Mo6Fe7 (R-3m) by r2SCAN meta-GGA → gain of a non-collinear order over the lowest collinear one 0.0 meV per magnetic atom, gain of a non-collinear order with the crystal held 0.0 meV per magnetic atom, gain of a non-coplanar order over the lowest flat or collinear one 0.0 meV per magnetic atom, gain of the lowest order found, collinear or not, over the try's own 0.0 meV per magnetic atom, net moment per magnetic atom with spins free to turn 0.00 μB, magnetisation with spins free to turn 0.00 T